DFT results

## Y-Ru-Ir compound Y4RuIr2 in R-3m, (10-11) surface plane, film thickness 8.1 Å
BLYP results
N(E) within ~0.2 eV of EF: 0.577 states/eV per atom

## Ca-Ga-Al compound CaGa2Al2 in P4/nmm
r2SCAN meta-GGA results
N(E) within ~0.2 eV of EF: 0.197 states/eV per atom